Simulation summary

Within r²SCAN+SOC, the (110) surface of CuPtSb (space group F-43m) (8.6 Å film) is found to have an electronic DOS in a window of about ±0.2 eV centered on the Fermi energy of 0.510 states/eV per atom.

Within DFT-r2SCAN, Bi2Te3-type In2Te3 (space group R-3m) is found to have an electronic DOS in a window of about ±0.2 eV centered on the Fermi energy of 0.231 states/eV per atom.

The (10-10) surface of Ni$_{3}$Sc$_{2}$Si (space group P6$_{3}$/mmc, no. 194) (8.6 Å slab) was studied in DFT-r2SCAN, where its electronic DOS in a window of about ±0.2 eV centered on the Fermi energy equals 0.743 states/eV per atom.

Within TASK, the (010) face of WNbHf₂C₄ (space group C2/m, no. 12) (d_slab = 4.7 Å) is found to have an electronic DOS in a window of about ±0.2 eV centered on the Fermi energy of 0.295 states/eV per atom.